DFT results

| formula | space group | system | functional | result | observed |
|---|---|---|---|---|---|
| In3BP4 | P-43m | - | PBEsol | formation enthalpy -0.1 eV per atom | - |
| S2SeSn3 | P-3m1 | shear strain of +1.8% between the [0001] and [1-100] directions | PBEsol | elastic strain energy 1.327 meV/atom; τ_shear 0.966 GPa | - |
| BaSrTi2O6 (BST 50/50) | Amm2 | - | WC | calculated E_gap 1.9 eV | Ba0.5Sr0.5TiO3 (alloy, Pm-3m): optical gap 3.05 eV (film, spin-coated at 5500 rpm on Si, annealed at 850 C, Tauc plot from reflectance) |
| wurtzite GaAs | P63mc | -1.6% uniaxial strain along [1-100] | PBEsol | elastic strain energy 2.098 meV/atom; uniaxial stress σ (positive in tension) -1.790 GPa | - |